[DFT (r2SCAN)] cubic MnCo₄Se₈ [F4̄3m] (remark: metallic, and in good metals electrons carry most of the heat): bulk over shear modulus = 2.23, longitudinal sound speed = 4.21 km/s, transverse sound speed = 2.23 km/s, mean sound speed = 2.49 km/s, Debye temperature = 276 K, minimum lattice thermal conductivity = 0.67 W/(m K)
[DFT (r2SCAN)] hexagonal Mo₃Zr₄ [P6/mmm] (remark: metallic, and in good metals electrons carry most of the heat): bulk over shear modulus = 3.56, longitudinal sound speed = 5.07 km/s, transverse sound speed = 2.29 km/s, mean sound speed = 2.58 km/s, Debye temperature = 285 K, minimum lattice thermal conductivity = 0.74 W/(m K)
[DFT (r2SCAN)] hexagonal PdPrSb [P6₃/mmc] (remark: metallic, and in good metals electrons carry most of the heat): bulk over shear modulus = 2.50, longitudinal sound speed = 4.07 km/s, transverse sound speed = 2.08 km/s, mean sound speed = 2.33 km/s, Debye temperature = 237 K, minimum lattice thermal conductivity = 0.54 W/(m K)
[DFT (r2SCAN)] tetragonal Pt₂Mg₂Ca [P4/mbm] (remark: metallic, and in good metals electrons carry most of the heat): bulk over shear modulus = 2.57, longitudinal sound speed = 4.10 km/s, transverse sound speed = 2.08 km/s, mean sound speed = 2.33 km/s, Debye temperature = 264 K, minimum lattice thermal conductivity = 0.67 W/(m K)
[DFT (r2SCAN)] triclinic CuHo₂Ge₄O₁₂ [P1̄]: bulk over shear modulus = 2.28, longitudinal sound speed = 5.28 km/s, transverse sound speed = 2.77 km/s, mean sound speed = 3.10 km/s, Debye temperature = 392 K, minimum lattice thermal conductivity = 1.1 W/(m K)
[DFT (r2SCAN)] rhombohedral Ba₃SeO₆ [R3̄]: bulk over shear modulus = 4.18, longitudinal sound speed = 4.77 km/s, transverse sound speed = 2.03 km/s, mean sound speed = 2.30 km/s, Debye temperature = 272 K, minimum lattice thermal conductivity = 0.78 W/(m K)
[r2SCAN+rVV10] La4SiTe2S [P2/m] (remark: metallic, and in good metals electrons carry most of the heat): bulk over shear modulus = 1.80, longitudinal sound speed = 4.37 km/s, transverse sound speed = 2.47 km/s, mean sound speed = 2.75 km/s, Debye temperature = 261 K, minimum lattice thermal conductivity = 0.53 W/(m K)
[r2SCAN+rVV10] tetragonal Bi₅InLa₈ [I4̄] (remark: metallic, and in good metals electrons carry most of the heat): bulk over shear modulus = 2.01, longitudinal sound speed = 3.29 km/s, transverse sound speed = 1.80 km/s, mean sound speed = 2.01 km/s, Debye temperature = 184 K, minimum lattice thermal conductivity = 0.36 W/(m K)
[DFT (r2SCAN)] monoclinic Pd₂GeSi [P2₁/m] (remark: metallic, and in good metals electrons carry most of the heat): bulk over shear modulus = 2.51, longitudinal sound speed = 5.17 km/s, transverse sound speed = 2.64 km/s, mean sound speed = 2.95 km/s, Debye temperature = 353 K, minimum lattice thermal conductivity = 0.94 W/(m K)
[DFT (r2SCAN)] K3NaMo2O8 [C2/c]: bulk over shear modulus = 1.77, longitudinal sound speed = 4.10 km/s, transverse sound speed = 2.33 km/s, mean sound speed = 2.59 km/s, Debye temperature = 300 K, minimum lattice thermal conductivity = 0.74 W/(m K)
[r2SCAN+U] monoclinic TiNiY₂O₆ [P2₁/c]: bulk over shear modulus = 2.11, longitudinal sound speed = 7.42 km/s, transverse sound speed = 4.00 km/s, mean sound speed = 4.46 km/s, Debye temperature = 593 K, minimum lattice thermal conductivity = 1.7 W/(m K)
[r2SCAN+rVV10] monoclinic Bi₂La₄SbP [P2/m] (remark: metallic, and in good metals electrons carry most of the heat): bulk over shear modulus = 1.72, longitudinal sound speed = 3.88 km/s, transverse sound speed = 2.22 km/s, mean sound speed = 2.47 km/s, Debye temperature = 228 K, minimum lattice thermal conductivity = 0.44 W/(m K)